DFT results

| crystal | system | functional | remark | diffuseness 1 - p of electron scattering (share of drift momentum lost, 0 if specular) | added resistivity times thickness per surface of a thick film [μΩ cm nm] | diffuse-scattering cross-section per defect [Å²] | rise in resistivity times thickness over the clean surface's, scaled to one defect per nm² [μΩ cm nm] |
|---|---|---|---|---|---|---|---|
| CsCl-structure NiAl(111) (Al-terminated) with one Cl_ads per cell | slab cell with in-plane area A = 128 Å^2 | r2SCAN + Boltzmann transport | this method missed its lab check on pure metals | 0.732 | 11.55 | -5.6 | -0.88 |